Computed values

r2SCAN gives CeInNi in P-62m (remark: the magnetic order is undecided) a net magnetization of 0.2 μB/atom.
r2SCAN predicts that rooseveltite (bismuth arsenate) has a net magnetization of 0.0 μB/atom.
PBEsol predicts that ScPtAl in P-62m has a net magnetization of 0.0 μB/atom.
r2SCAN gives Pb2ZrTiO6 in P4mm a net magnetization of 0.0 μB/atom.
r2SCAN gives Y3SbSe2 in Immm a net magnetization of 0.0 μB/atom.
r2SCAN+rVV10 predicts that O5TaV in Pnma has a net magnetization of 0.0 μB/atom.
PBE0 gives BaCu2O2 in I4_1/amd a net magnetization of 0.0 μB/atom.
r2SCANh predicts that HfLaO6Sb in P312 has a net magnetization of 0.0 μB/atom.
r2SCAN+rVV10 gives AlCdSbTe in R3m a net magnetization of 0.0 μB/atom.
r2SCAN gives TiV3 in Fm-3m (remark: the magnetic order is undecided) a net magnetization of 0.2 μB/atom.
r2SCAN gives BaCdOTe in P63mc a net magnetization of 0.0 μB/atom.
HSE06 predicts that CaGeMgO4 in Pnma has a net magnetization of 0.0 μB/atom.
r2SCAN predicts that BaPtSb in P-6m2 has a net magnetization of 0.0 μB/atom.
r2SCAN gives Sc3ZrN3 in C2/m a net magnetization of 0.0 μB/atom.
r2SCAN+rVV10 predicts that Y3BCl3 in I4132 has a net magnetization of 0.0 μB/atom.
r2SCANh gives Li2Nb4O11 in C2/c a net magnetization of 0.0 μB/atom.
r2SCAN gives LaO3Os in Pnma (remark: the magnetic order is undecided) a net magnetization of 0.2 μB/atom.
vdW-DF-cx predicts that InS in P3m1 has a net magnetization of 0.0 μB/atom.
HSE06+D3 predicts that AgGaTe2 in I-42d has a net magnetization of 0.0 μB/atom.
r2SCAN+U gives Ba3Cu2O10PtY2 in C2/m a net magnetization of 0.0 μB/atom.
r2SCAN gives C2TiV3Zn2 in P3m1 a net magnetization of 0.0 μB/atom.
optB86b-vdW gives NbTe3 in Cmcm a net magnetization of 0.0 μB/atom.
rev-vdW-DF2 gives Ag2AlInTe4 in I-4 a net magnetization of 0.0 μB/atom.
r2SCAN predicts that gallium(III) telluride in Imm2 has a net magnetization of 0.0 μB/atom.
r2SCAN gives HfGe in Pnma a net magnetization of 0.0 μB/atom.
r2SCAN+rVV10 predicts that Y2PdSe in R-3m has a net magnetization of 0.0 μB/atom.
r2SCAN predicts that Ca2Cu2Pd in Immm has a net magnetization of 0.0 μB/atom.
r2SCAN gives β-silver gallium oxide a net magnetization of 0.0 μB/atom.
r2SCAN+U gives GdMn3V4O12 in Im-3 a net magnetization of 1.4 μB/atom.
r2SCAN+rVV10 predicts that AlHgSbTe in R3m has a net magnetization of 0.0 μB/atom.
r2SCAN predicts that Sc5NbRu6 in Immm has a net magnetization of 0.0 μB/atom.
optB86b-vdW gives AgCa in Cmcm a net magnetization of 0.0 μB/atom.